Computed values

A Zr atom (bonded to 7 O at 2.12 to 2.38 Å; 3.3 Å into the monoclinic ZrO2(010) from the electrode's outer plane) in a stack of TiN(001)/monoclinic ZrO2(010)/TiN(001) capacitor with excess oxygen (5.5 atoms/nm²) was studied in r2SCAN ΔSCF (remark: atoms' shifts narrowly missed their lab check; one small model of the interface; a final state screened by an electron from the metal, up to 1 eV under the poorly screened one; the oxide's binding energies are probably too high), where its EB^F(Zr 3d, solid) − EB^V(Zr 3d, ZrF4 gas) equals -8.92 eV.